Simulation summary

orthorhombic Rh7Si (Pmm2) | DFT (r2SCAN) | DOS near EF (about ±0.4 eV): 1.220 states/eV per atom
Y2Ir2O7 (Fd-3m), Se substituting for O (next to 2 Ir), 1 in 28 | hybrid DFT (HSE06) (remark: doubtful: the run may have ended in a false, metastable or unconverged electronic or spin state) | DOS near EF (about ±0.4 eV): 0.212 states/eV per atom